DFT results

At the GGA-PBE level, GeO<sub>7</sub>Sc<sub>2</sub>Si [Cm, monoclinic] shows an enthalpy of formation of -2.8 eV atom⁻¹.
As measured, Cr3Si (Pm-3n) has a formation enthalpy of -30 kcal/mol (298 K). According to SevenNet-0 (machine-learned potential), Cr3Si [Pm-3n] has an enthalpy of formation of -0.4 eV atom⁻¹.
At the MS2 level, potassium metaplumbate [Cmcm, orthorhombic] (remark: doubtful: it includes the strain energy of another functional's geometry) shows an enthalpy of formation of -1.3 eV atom⁻¹.
At the SevenNet-l3i5 (machine-learned potential) level, a sheet of HfZrVSe6 [P3m1] (1 layer) (remark: doubtful: it includes the strain energy of another functional's geometry) shows an enthalpy of formation of -0.9 eV atom⁻¹.
According to GGA-PBEsol, AsCa<sub>4</sub>OSb [I4mm, tetragonal] has an enthalpy of formation of -1.7 eV atom⁻¹.
According to r2SCAN+D3(BJ), Al<sub>3</sub>NPSb [Cm, monoclinic] (remark: doubtful: it includes the strain energy of another functional's geometry) has an enthalpy of formation of -0.6 eV atom⁻¹.
According to GGA-PBEsol, MoO<sub>9</sub>W<sub>2</sub> [Cmmm, orthorhombic] has an enthalpy of formation of -2.1 eV atom⁻¹.
According to optB88-vdW, S<sub>3</sub>Sb<sub>4</sub>Se<sub>3</sub> [P2/m, monoclinic] has an enthalpy of formation of -0.4 eV atom⁻¹.
According to LAK, Mo<sub>3</sub>S<sub>2</sub>Se<sub>3</sub>Te<sub>3</sub>W [Pm, monoclinic] (remark: doubtful: it includes the strain energy of another functional's geometry) has an enthalpy of formation of -0.5 eV atom⁻¹.
Experimentally, Al2O3 (R-3c) has a formation enthalpy of -1675.7 kJ/mol (corundum, single crystal, 298.15 K, combustion calorimetry). At the WC level, α-aluminum(III) oxide [R-3c, rhombohedral] (remark: doubtful: it includes the strain energy of another functional's geometry) shows an enthalpy of formation of -3.1 eV atom⁻¹.
According to MACE-MPA-0 (machine-learned potential), PtSi<sub>2</sub>Zr [Pmn2<sub>1</sub>, orthorhombic] has an enthalpy of formation of -0.7 eV atom⁻¹.
As measured, CuCl (F-43m) has a formation enthalpy of -134.7 kJ/mol (zincblende, 298 K). At the PET-MAD-S 1.6+D3(BJ) (machine-learned potential) level, zinc-blende copper monochloride [F-43m, cubic] shows an enthalpy of formation of -0.5 eV atom⁻¹.